Calculated properties

At the rev-vdW-DF2 level, solid Fe(C6H4N)(C5H5) (C6H4N has SMILES [N-]=C=C1C=CC=C1) (molecular crystal, space group P212121, 4 formula units per primitive cell) (remark: this method missed its lab check on differences between like compounds) shows a ΔZPVE (solid → vapor) of -3.5 kJ mol⁻¹. At the rev-vdW-DF2 level, the sublimation 1/2 Ga2(tBu)4(CH5N2)2(s) → GaC9H23N2(g) (CH5N2 has SMILES C[N-]N) (ordered model of a disordered molecular solid, space group P21/c, 2 formula units in the primitive cell, assumed isostructural with the aluminum analog) (remark: this method missed its lab check on differences between like compounds) shows a ΔZPVE (solid → vapor) of -4.4 kJ mol⁻¹.